[r2SCAN] BeCdHgS3 in P3m1: conduction-band effective mass = 0.16 m0
[PBEsol] Ba5SrO2S4 in C2/m (remark: doubtful): conduction-band effective mass = 0.46 m0
[PBEsol] Ba2ZrS2Se2 in I4/mmm (remark: doubtful: the gap is so narrow that the bands may be inverted): conduction-band effective mass = 0.23 m0
[r2SCAN] ScIn2YN4 in C2/m: conduction-band effective mass = 0.22 m0
[r2SCAN] SrAg2S2 in P-3m1: conduction-band effective mass = 0.20 m0
[PBEsol] AuCu2PS4 in I-42m: conduction-band effective mass = 0.15 m0
[LAK] GaAl3Sb3As in R3m: conduction-band effective mass = 0.09 m0
[PBEsol] Ca2GaIO6 in R3: conduction-band effective mass = 0.85 m0
[PBEsol] BaMnWO6 in P312 (remark: doubtful): conduction-band effective mass = 3.38 m0
[PBEsol] PbCu2SiSe2Te2 in C2: conduction-band effective mass = 0.41 m0
[r2SCAN] SrPb2O2Br2 in C2/m: conduction-band effective mass = 0.51 m0
[PBEsol] Ca2V2O7 in C2/m: conduction-band effective mass = 1.92 m0